{"formula": "Ag6TaVS8", "sg": "No. 115", "case": "electron transport", "xc": "r²SCAN with spin–orbit coupling", "remark": "The undoped crystal's own electrons and holes change the coefficient by 10 μV/K or more up to 10¹⁸ per cm³ at 600 K and up to 10¹⁹ at 900 K, and the second set's often at heavier doping and lower temperature too. Those values, of which some even have their sign reversed, hang on the gap, and on giving electrons and holes the same relaxation time. r2SCAN usually makes a gap too narrow. HSE06 gives these bands a gap of 1.84 eV; The electrons are so heavy that they may hop rather than move in bands, which the calculation assumes", "Seebeck coefficient α for a doping density of 1e+18/cm³ at 600 K [uV/K]": -736, "Seebeck coefficient α for a doping density of 1e+19/cm³ at 600 K [uV/K]": -554, "Seebeck coefficient α for a doping density of 1e+20/cm³ at 600 K [uV/K]": -355, "Seebeck coefficient α for a doping density of 1e+21/cm³ at 600 K [uV/K]": -150}
{"formula": "LiLa2HO3", "sg": "No. 71", "case": "p-type carriers", "xc": "r²SCAN with spin–orbit coupling", "Seebeck coefficient α for a doping density of 1e+18/cm³ at 600 K [uV/K]": 639, "Seebeck coefficient α for a doping density of 1e+19/cm³ at 600 K [uV/K]": 440, "Seebeck coefficient α for a doping density of 1e+20/cm³ at 600 K [uV/K]": 242, "Seebeck coefficient α for a doping density of 1e+21/cm³ at 600 K [uV/K]": 62}
{"formula": "In4SeS3", "sg": "No. 31", "case": "p-type carriers", "xc": "r²SCAN with spin–orbit coupling", "remark": "The undoped crystal's own electrons and holes change the coefficient by 10 μV/K or more up to 10¹⁸ per cm³ at 900 K, and the second set's often at heavier doping and lower temperature too. Those values hang on the gap, and on giving electrons and holes the same relaxation time. r2SCAN usually makes a gap too narrow. HSE06 gives these bands a gap of 1.48 eV", "Seebeck coefficient α for a doping density of 1e+18/cm³ at 600 K [uV/K]": 705, "Seebeck coefficient α for a doping density of 1e+19/cm³ at 600 K [uV/K]": 507, "Seebeck coefficient α for a doping density of 1e+20/cm³ at 600 K [uV/K]": 311, "Seebeck coefficient α for a doping density of 1e+21/cm³ at 600 K [uV/K]": 126}
{"formula": "PdP2O6", "sg": "No. 53", "case": "p-type carriers", "xc": "HSE06 with spin–orbit coupling", "remark": "The holes are so heavy that they may hop rather than move in bands, which the calculation assumes", "Seebeck coefficient α for a doping density of 1e+18/cm³ at 600 K [uV/K]": 828, "Seebeck coefficient α for a doping density of 1e+19/cm³ at 600 K [uV/K]": 630, "Seebeck coefficient α for a doping density of 1e+20/cm³ at 600 K [uV/K]": 431, "Seebeck coefficient α for a doping density of 1e+21/cm³ at 600 K [uV/K]": 231}
{"formula": "NbSiAs", "sg": "No. 129", "case": "electron transport", "xc": "HSE06 with spin–orbit coupling", "Seebeck coefficient α for a doping density of 1e+18/cm³ at 600 K [uV/K]": -10, "Seebeck coefficient α for a doping density of 1e+19/cm³ at 600 K [uV/K]": -10, "Seebeck coefficient α for a doping density of 1e+20/cm³ at 600 K [uV/K]": -14, "Seebeck coefficient α for a doping density of 1e+21/cm³ at 600 K [uV/K]": -37}
{"formula": "CdSnP2 chalcopyrite", "case": "p-type carriers", "xc": "HSE06 with spin–orbit coupling", "Seebeck coefficient α for a doping density of 1e+18/cm³ at 600 K [uV/K]": 594, "Seebeck coefficient α for a doping density of 1e+19/cm³ at 600 K [uV/K]": 398, "Seebeck coefficient α for a doping density of 1e+20/cm³ at 600 K [uV/K]": 221, "Seebeck coefficient α for a doping density of 1e+21/cm³ at 600 K [uV/K]": 87}
{"formula": "MgZnTe2", "sg": "No. 115", "case": "electron transport", "xc": "r²SCAN with spin–orbit coupling", "Seebeck coefficient α for a doping density of 1e+18/cm³ at 600 K [uV/K]": -384, "Seebeck coefficient α for a doping density of 1e+19/cm³ at 600 K [uV/K]": -209, "Seebeck coefficient α for a doping density of 1e+20/cm³ at 600 K [uV/K]": -112}
{"formula": "NaNbSe2", "sg": "P63/mmc", "case": "electrons", "xc": "HSE06 with spin–orbit coupling", "Seebeck coefficient α for a doping density of 1e+18/cm³ at 600 K [uV/K]": -678, "Seebeck coefficient α for a doping density of 1e+19/cm³ at 600 K [uV/K]": -480, "Seebeck coefficient α for a doping density of 1e+20/cm³ at 600 K [uV/K]": -286, "Seebeck coefficient α for a doping density of 1e+21/cm³ at 600 K [uV/K]": -114}